First-principles data

[DFT (LDA)] Hf3Zr3C2N2 [Pm], 2 + 2 superlattice: volume = 14.1 Å^3/atom
[DFT (r2SCAN)] monoclinic ordered Hf0.5Ti0.5Si [#14], (2,2) superlattice: volume = 15.9 Å^3/atom
[DFT-PBE] Fe2Co3Pt3 [P-4m2]: volume = 13.1 Å^3/atom
[PET-OMat-S (machine-learned potential)] orthorhombic NiCoSi [#62]: volume = 10.8 Å^3/atom